orthorhombic Mg2TlSn2As5 (#21), germanium substitutional on thallium / derived from HSE06, and from a hydrogen-like model (on r2SCAN+rVV10's band mass), and from the study of a defect (r2SCAN+rVV10, against HSE06's band edges) / formation energy of ionised Ge at the conduction-band bottom -0.06 eV
tetragonal Mg3In2Sn3As8 (#111), germanium substitutional on indium / derived from HSE06, and from a hydrogen-like model (on r2SCAN+rVV10's band mass), and from the study of a defect (r2SCAN+rVV10, against HSE06's band edges) / formation energy of ionised Ge at the conduction-band bottom -0.19 eV